{"formula": "tetragonal rutile tin dioxide", "case": "Al(Sn)–Al(Sn) complex, charge -1, spin 1/2, about Cs symmetry, nucleus: Sn with 6 O at 2.04 to 2.21 Å, 2.21 Å from the atom with the most spin", "xc": "r²SCAN on HSE06 geometries", "remark": "the isotropic part lacks core polarization", "Fermi contact term of the ¹¹⁹Sn hyperfine interaction [MHz]": 151, "A_dip(¹¹⁹Sn) (A∥ = A_iso + 2A_dip) [MHz]": 7.51}